Computed values

[rVV10] Nb3SBr7 [P3m1], nanosheet, 1 monolayer (remark: doubtful): ionization energy = 6.01 eV
[HSE06+D3] GeAsSe [C2/m], nanosheet, thickness of 5 layers: ionization energy = 5.24 eV
[DFT-PBEsol] Cs2BeO2(010) slab [C2/m], 8.8-Å-thick slab: ionization energy = 3.21 eV
[DFT-PBEsol] SnS [P4/nmm], (001) surface, 23.0 Å film: ionization energy = 4.25 eV; vs experimental value: SnS (Pnma): ionisation energy = 4.71 eV (single crystal, 300 K, XPS)
[DFT-r2SCAN] MnTeMoO6, nanosheet: ionization energy = 6.44 eV
[DFT-r2SCAN] pyrite-type lead dioxide(110) slab, 5.7-Å-thick slab: ionization energy = 6.86 eV
[HISS] ordered AlP0.6As0.4, film with its surfaces parallel to the (010) planes, ~8 Å thick ({110} of the parent cubic lattice): ionization energy = 6.42 eV
[DFT-r2SCAN] ordered In0.6Al0.4P0.4As0.6(100) slab [Imm2], 8.2-Å-thick slab: ionization energy = 5.38 eV
[HISS] Mg2TaN3, film with its surfaces parallel to the (100) planes, film thickness ca. 10 Å, Miller–Bravais indices {11-20} in the underlying hexagonal lattice: ionization energy = 5.82 eV
[DFT-r2SCAN] NiBi2F8, Sn substituting for Bi in a sheet, substitution level 1/6 (remark: not the ground state; doubtful): ionization energy = 6.64 eV
[DFT-HSE06] scandium(III) selenide (Sc2Se3) [P2_1/m], (010) facet, 3.8-Å-thick slab: ionization energy = 6.66 eV
[MS-PBEl] RbNa2SbO4(100) slab [I-42m], 11.9-Å-thick slab: ionization energy = 6.19 eV
[SCAN] KSnFBr2 [P2_1/m], nanosheet, 1 monolayer: ionization energy = 6.18 eV
[vdW-DF2] BeZnSn2As4 [I-42m], (100) surface, 14.4 Å film: ionization energy = 4.62 eV
[HISS] copper germanate (CuGeO3) [P2_1/c], (010) facet, 10.1-Å-thick slab: ionization energy = 8.78 eV
[DFT-HSE06] γ-palladium(II) chloride, nanosheet, thickness of 2 layers: ionization energy = 7.63 eV
[DFT-r2SCAN] MgB2C2 [Pnnm], (001) surface, 5.5 Å film: ionization energy = 5.24 eV
[DFT-PBEsol] scheelite-type yttrium orthovanadate(101) slab, 13.7-Å-thick slab: ionization energy = 5.97 eV
[DFT-r2SCAN] HgIn4P4S(11-20) slab [R3m], 6.2-Å-thick slab: ionization energy = 5.52 eV
[DFT-PBEsol] Fr2AsOF5 [I4mm], (100) surface, 9.5 Å film (remark: doubtful: the cell isn't fully relaxed): ionization energy = 5.95 eV
[vdW-DF] CdInPSe(11-20) slab [R3m], 4.2-Å-thick slab: ionization energy = 5.67 eV
[HISS] LaOH(11-20) slab [R-3m], 6.0-Å-thick slab: ionization energy = 4.71 eV
[HLE17] B2NP(110) slab [Pmc2_1], 10.0-Å-thick slab: ionization energy = 6.52 eV
[TASK] CdInSbSe(11-20) slab [R3m], 9.0-Å-thick slab: ionization energy = 5.29 eV